Simulation summary

DFT-r2SCAN predicts that a Ga atom (with a share of the trapped electrons; neighbours O at 1.94, 1.95 and 2.05 Å; nearest metal Zn at 2.42 Å; 4.25 Å from the defect) at interstitial H (charge -1; as a hydroxyl; nearest metals Zn at 2.6 Å, Zn at 2.6 Å, Zn at 2.6 Å, Zn at 2.7 Å and Zn at 2.7 Å) in amorphous Ga-Zn oxide (Ga:Zn = 2:1) (remark: such values missed their lab check; a learned potential made the glass; metals trap two of the electrons, and in HSE06 such forms are almost never as stable as charge +1; includes a lasting rearrangement of the glass) has a quadrupole coupling C_Q of ⁷¹Ga of -26.9 MHz and a field-gradient asymmetry η of 0.41.

HSE06 on r2SCAN geometries predicts that a Ga atom (bonded to 4 O at 1.83 to 1.88 Å) in amorphous ternary oxide containing indium and gallium in a mole ratio of 3 to 1 (defect-free, quenched sample 4) (remark: such values missed their lab check; a learned potential made the glass) has a quadrupole coupling C_Q of ⁷¹Ga of 14.6 MHz.

LAK on r2SCAN geometries gives a Ga atom (bonded to 5 O at 1.86 to 2.02 Å) in amorphous In-Ga-Zn oxide (In:Ga:Zn = 1:3:2) (defect-free, quenched sample 3) (remark: such values missed their lab check; a learned potential made the glass) a quadrupole coupling C_Q of ⁷¹Ga of 23.2 MHz.

LAK on r2SCAN geometries predicts that a Ga atom (bonded to 4 O; 3.02 Å from the defect) at an O vacancy (charge +2; the missing O was bonded to 1 In, 1 Ga and 2 Zn; nearest metals Zn at 2.2 Å, Zn at 2.4 Å, In at 2.4 Å, Ga at 3.0 Å and In at 3.6 Å) in amorphous InGaZnO4 (remark: such values missed their lab check; a learned potential made the glass; includes a lasting rearrangement of the glass) has a quadrupole coupling C_Q of ⁷¹Ga of 33.1 MHz.

LAK on r2SCAN geometries predicts that a Ga atom (bonded to 5 O at 1.86 to 2.03 Å) in amorphous In-Ga oxide (In:Ga = 2:1) (defect-free, quenched sample 2) (remark: such values missed their lab check; a learned potential made the glass) has a quadrupole coupling C_Q of ⁷¹Ga of 19.3 MHz.

DFT-r2SCAN predicts that a Ga atom (bonded to 4 O at 1.84 to 1.89 Å) (the lower in coupling of 2 such) in amorphous ternary oxide containing indium and gallium in a mole ratio of 1 to 1 (defect-free, quenched sample 4) (remark: such values missed their lab check; a learned potential made the glass) has a quadrupole coupling C_Q of ⁷¹Ga of -19.2 MHz and a field-gradient asymmetry η of 0.81.

DFT-r2SCAN predicts that a Ga atom (bonded to 6 O; 3.82 Å from the defect) at an O vacancy holding one H (charge +1; as H on metal; the missing O was bonded to 4 Ga; nearest metals Ga at 1.8 Å, Ga at 2.1 Å, Ga at 2.2 Å, Ga at 2.3 Å and Ga at 3.4 Å) in am-Ga2O3 (remark: such values missed their lab check; a learned potential made the glass) has a quadrupole coupling C_Q of ⁷¹Ga of -12.3 MHz and a field-gradient asymmetry η of 0.47.

DFT-r2SCAN gives a Ga atom (bonded to 5 O; to 4 O without the defect; 2.45 Å from the defect) at interstitial H (charge +1; as a hydroxyl; nearest metals Ga at 2.4 Å, Ga at 2.4 Å, Ga at 2.7 Å, Ga at 2.8 Å and Ga at 3.2 Å) in non-crystalline In–Ga–Zn oxide with [In]:[Ga]:[Zn] = 1:2:1 (remark: such values missed their lab check; a learned potential made the glass; includes a lasting rearrangement of the glass) a quadrupole coupling C_Q of ⁷¹Ga of -14.3 MHz and a field-gradient asymmetry η of 0.18.

r2SCAN with semicore states predicts that a Ga atom (bonded to 5 O at 1.84 to 2.07 Å) in non-crystalline In–Ga–Zn oxide with [In]:[Ga]:[Zn] = 2:1:3 (defect-free, quenched sample 1) (remark: such values missed their lab check; a learned potential made the glass) has a quadrupole coupling C_Q of ⁷¹Ga of -14.9 MHz.

HSE06 on r2SCAN geometries predicts that a Ga atom (bonded to 5 O at 1.85 to 2.13 Å) in amorphous In-Ga-Zn oxide (In:Ga:Zn = 4:1:1) (defect-free, quenched sample 4) (remark: such values missed their lab check; a learned potential made the glass; the sign means little, as η is near 1) has a quadrupole coupling C_Q of ⁷¹Ga of 14.0 MHz.

r2SCAN with semicore states predicts that a Ga atom (bonded to 4 O at 1.82 to 1.91 Å) in non-crystalline In–Ga–Zn oxide with [In]:[Ga]:[Zn] = 1:1:2 (defect-free, quenched sample 5) (remark: such values missed their lab check; a learned potential made the glass) has a quadrupole coupling C_Q of ⁷¹Ga of 18.4 MHz.

HSE06 on r2SCAN geometries predicts that a Ga atom (bonded to 4 O; 3.59 Å from the defect) at an O vacancy (charge 0; the missing O was bonded to 2 In and 2 Zn; nearest metals In at 1.7 Å, Zn at 2.1 Å, In at 2.2 Å, Zn at 2.6 Å and Ga at 3.2 Å) in non-crystalline In–Ga–Zn oxide with [In]:[Ga]:[Zn] = 3:1:1 (remark: such values missed their lab check; a learned potential made the glass) has a quadrupole coupling C_Q of ⁷¹Ga of 12.7 MHz.

DFT-r2SCAN gives a Ga atom (bonded to 4 O; 3.92 Å from the defect) at an O vacancy holding two H (charge +2; as one H on metal and a hydroxyl; the missing O was bonded to 1 In and 2 Ga; nearest metals Ga at 1.6 Å, Ga at 2.0 Å, In at 2.6 Å, Ga at 3.2 Å and Ga at 3.3 Å) in amorphous In-Ga-Zn oxide (In:Ga:Zn = 1:4:1) (remark: such values missed their lab check; a learned potential made the glass) a quadrupole coupling C_Q of ⁷¹Ga of 11.3 MHz and a field-gradient asymmetry η of 0.53.

LAK on r2SCAN geometries predicts that a Ga atom (bonded to 4 O at 1.80 to 1.89 Å) (the higher in coupling of 2 such) in non-crystalline In–Ga–Zn oxide with [In]:[Ga]:[Zn] = 2:2:1 (defect-free, quenched sample 2) (remark: such values missed their lab check; a learned potential made the glass) has a quadrupole coupling C_Q of ⁷¹Ga of -19.5 MHz.

DFT-r2SCAN predicts that a Ga atom (bonded to 5 O; 3.33 Å from the defect) at an O vacancy (charge +2; the missing O was bonded to 1 Ga and 2 Zn; nearest metals Ga at 2.3 Å, Zn at 2.9 Å, Ga at 2.9 Å, Zn at 2.9 Å and Ga at 3.3 Å) in amorphous Ga-Zn oxide (Ga:Zn = 5:1) (remark: such values missed their lab check; a learned potential made the glass) has a quadrupole coupling C_Q of ⁷¹Ga of 14.6 MHz and a field-gradient asymmetry η of 0.52.

DFT-r2SCAN gives a Ga atom (bonded to 5 O; 3.21 Å from the defect) at an O vacancy holding one H (charge -1; as H on metal; the missing O was bonded to 1 In and 2 Ga; nearest metals Ga at 2.0 Å, In at 2.1 Å, Ga at 2.2 Å, Ga at 2.6 Å and Ga at 3.4 Å) in non-crystalline In–Ga–Zn oxide with [In]:[Ga]:[Zn] = 2:3:1 (remark: such values missed their lab check; a learned potential made the glass; it may ionize in a larger cell; metals trap two of the electrons, and in HSE06 such forms are almost never as stable as charge +1) a quadrupole coupling C_Q of ⁷¹Ga of -18.5 MHz and a field-gradient asymmetry η of 0.22.

LAK on r2SCAN geometries predicts that a Ga atom (bonded to 5 O at 1.92 to 2.17 Å) in amorphous Ga-Zn oxide (Ga:Zn = 1:2) (defect-free, quenched sample 2) (remark: such values missed their lab check; a learned potential made the glass) has a quadrupole coupling C_Q of ⁷¹Ga of -10.0 MHz.

DFT-r2SCAN gives a Ga atom (bonded to 4 O; 3.73 Å from the defect) at interstitial H (charge -1; as a hydroxyl; nearest metals Ga at 2.5 Å, Ga at 2.6 Å, Zn at 2.7 Å, Zn at 2.7 Å and Zn at 3.0 Å) in non-crystalline In–Ga–Zn oxide with [In]:[Ga]:[Zn] = 2:1:2 (remark: such values missed their lab check; a learned potential made the glass; it may ionize in a larger cell; metals trap two of the electrons, and in HSE06 such forms are almost never as stable as charge +1; includes a lasting rearrangement of the glass; the sign means little, as η is near 1) a quadrupole coupling C_Q of ⁷¹Ga of 12.2 MHz and a field-gradient asymmetry η of 0.92.

DFT-r2SCAN predicts that a Ga atom (bonded to 5 O at 1.88 to 2.02 Å) in amorphous ternary oxide containing gallium and zinc in a mole ratio of 1 to 1 (defect-free, quenched sample 2) (remark: such values missed their lab check; a learned potential made the glass; the sign means little, as η is near 1) has a quadrupole coupling C_Q of ⁷¹Ga of 12.6 MHz and a field-gradient asymmetry η of 0.96.

DFT-r2SCAN predicts that a Ga atom (bonded to 5 O; 2.77 Å from the defect) at interstitial H (charge +1; as a hydroxyl; nearest metals Zn at 2.5 Å, Zn at 2.5 Å, In at 2.5 Å, Ga at 2.8 Å and Ga at 2.8 Å) in non-crystalline In–Ga–Zn oxide with [In]:[Ga]:[Zn] = 4:2:3 (remark: such values missed their lab check; a learned potential made the glass) has a quadrupole coupling C_Q of ⁷¹Ga of -13.7 MHz and a field-gradient asymmetry η of 0.27.

HSE06 on r2SCAN geometries predicts that a Ga atom (bonded to 5 O at 1.89 to 2.05 Å) in amorphous In-Ga oxide (In:Ga = 1:5) (defect-free, quenched sample 1) (remark: such values missed their lab check; a learned potential made the glass) has a quadrupole coupling C_Q of ⁷¹Ga of 15.9 MHz.

LAK on r2SCAN geometries gives a Ga atom (bonded to 6 O; 3.51 Å from the defect) at interstitial H (charge -1; as H on metal; nearest metals In at 1.8 Å, In at 2.7 Å, In at 2.7 Å, In at 3.1 Å and In at 3.1 Å) in non-crystalline In–Ga–Zn oxide with [In]:[Ga]:[Zn] = 10:1:1 (remark: such values missed their lab check; a learned potential made the glass; usually not the lowest form at this charge) a quadrupole coupling C_Q of ⁷¹Ga of 23.1 MHz.

HSE06 on r2SCAN geometries gives a Ga atom (bonded to 6 O; to 5 O without the defect; 3.55 Å from the defect) at an O vacancy (charge +2; the missing O was bonded to 1 In and 2 Ga; nearest metals In at 1.9 Å, Ga at 2.0 Å, Ga at 2.1 Å, In at 3.3 Å and In at 3.4 Å) in amorphous ternary oxide containing indium and gallium in a mole ratio of 1 to 2 (remark: such values missed their lab check; a learned potential made the glass; includes a lasting rearrangement of the glass) a quadrupole coupling C_Q of ⁷¹Ga of -8.0 MHz.

DFT-r2SCAN predicts that a Ga atom (bonded to 5 O at 1.84 to 2.12 Å) in non-crystalline In–Ga–Zn oxide with [In]:[Ga]:[Zn] = 5:1:6 (defect-free, quenched sample 1) (remark: such values missed their lab check; a learned potential made the glass) has a quadrupole coupling C_Q of ⁷¹Ga of -22.4 MHz and a field-gradient asymmetry η of 0.67.